DFT results

Within HSE06, Ti3Mo in No. 74 is found to have an atomic volume of 16.5 Å3/atom. Cd4MgS4Se in No. 160 (+2.4% biaxial strain in the (11-20) plane) was studied in TASK, where its theoretical min. direct gap equals 2.132 eV. LaSeO3Cl in No. 11 was studied in r²SCAN+D4 (remark: doubtful), where its electron band mass equals 2.50 m₀. Within EV93, Na2LiTaS4 in No. 111 (+2% uniaxial strain along [100]) is found to have a theoretical min. direct gap of 3.461 eV. MgAgGaSe2S in No. 1 was studied in r²SCAN+D3(BJ), where its electron band mass equals 0.17 m₀. Within DSH+SOC, La4Sb2S3 in No. 164 is found to have a theoretical band gap of 0.65 eV. MgRuO4 in No. 30 was studied in SCAN, where its density of states within about 0.4 eV of the Fermi energy equals 0.627 states/eV per atom. Within PET-OMat-S (machine-learned potential), Ti2Sn in No. 194 (+1.5% biaxial strain in the (0001) plane) is found to have a lowest q = 0 optical phonon frequency ν_opt (minus sign if imaginary) of 57.46 cm-1. Within PET-OMat-S (machine-learned potential), RuAuSn4 in No. 123 is found to have a lowest q = 0 optical phonon frequency ν_opt (minus sign if imaginary) of 43.05 cm-1. Na2InAsI6 in No. 146 was studied in HSE06, where its formation enthalpy equals -0.79 eV/atom. Within LAK, LaPd2Ga3 in No. 191 is found to have a density of states within about 0.2 eV of the Fermi energy of 0.387 states/eV per atom. Within GGA-PBEsol, Cd2Si2PSbAs2 in No. 5 is found to have a K0 of 66 GPa.